First-principles data

ordered In₀.₂Al₀.₈Sb(100) slab (I4̄m2, no. 119), 6.6-Å-thick slab
functional: hybrid DFT (HSE06)
theoretical band gap: 0.48 eV

NiCu₆ (P1̄, no. 2)
functional: HSE12s
theoretical band gap: 0.00 eV

BaIrRhB2 (I-4m2), (100) surface, 3.9 Å film
functional: MS-B86bl
theoretical band gap: 0.00 eV

ThPt₂B₂C(100) slab (I4/mmm, no. 139), 7.6-Å-thick slab
functional: r²SCAN+SOC
theoretical band gap: 0.00 eV
expt.: bulk ThPt2B2C (LuNi2B2C type, I4/mmm): band gap 0 eV (a metal, no gap)

CaCu₄Zn₂, (101) film, ca. 8 Å thick, in the ordered crystal's own setting
functional: hybrid DFT (HSE06)
theoretical band gap: 0.00 eV

BaY2O2 (I4/mmm), (101) surface, 7.7 Å film
functional: rev-vdW-DF2
theoretical band gap: 0.00 eV

Zr₂ZnAl(010) slab (Amm2, no. 38), 6.7-Å-thick slab
functional: HSE12s
theoretical band gap: 0.00 eV

chalcopyrite ZnGeAs2 (I-42d)
functional: DFT (r2SCAN)
theoretical band gap: 0.63 eV
expt.: band gap 1.16 eV (chalcopyrite)